Computed values

| crystal | space group | case | method | remark | conduction-band effective mass [m₀] |
|---|---|---|---|---|---|
| Mg1 Pb3 Se2 Te2 | R3m, No. 160 | - | LDA | - | 0.20 |
| Ge1 Hf1 O3 | Pm3̄m, No. 221 | at 3 GPa | r2SCAN | - | 0.29 |
| Al1 Sb1 Se1 Zn1 | R3m, No. 160 | - | HSE06 | - | 0.14 |
| Al1 Cd1 P1 Te1 | R3m, No. 160 | - | LDA | - | 0.08 |
| Ca2 Pb4 S3 Se3 | P2/m, No. 10 | - | HLE17 | doubtful | 0.30 |
| Na3 Nb1 Se2 Te2 | Fmm2, No. 42 | - | r²SCAN+rVV10+SOC | - | 1.00 |
| In5Ga3Se8 | Pm | - | PBEsol | - | 0.39 |
| C₅H₆N₂O₅ | P1̄, No. 2 | +2.4% biaxial strain in (001), no Poisson relaxation | rVV10 | doubtful | 6.34 |
| Al1 Cr2 O6 Y1 | R3, No. 146 | - | TASK | doubtful | 1.66 |
| Mo1 Se6 W2 | P6̄m2, No. 187 | - | LDA | - | 0.55 |
| C4H6N4O3S2 | P-1 | at 6 GPa | r²SCAN+D3(BJ) | - | 2.34 |
| C5 Fe1 O5 | C2/c, No. 15 | at 6 GPa | HSE06+D3 | doubtful: two programs disagree under rVV10 | 2.90 |
| Ca3 Ge1 Se4 | P4/mmm, No. 123 | - | PBEsol | - | 0.15 |
| Ag1 Au1 K2 Te2 | C2/m, No. 12 | - | TASK | - | 0.57 |
| C28H12F4N4O2S2 | P-1 | at 2 GPa | PBEsol+D3 | doubtful: the gap is so narrow that the bands may be inverted | 1.66 |
| O6 Pb1 Sn2 Sr1 | P4₂/mcm, No. 132 | - | LMBJ | - | 0.46 |